Calculated properties

Task: estimate the PBEsol result for the (11-20) surface of NbMoRuC (niobium molybdenum ruthenium carbide) in P-6m2 (4.5 Å film).
Answer: E_vac − E_F 4.04 eV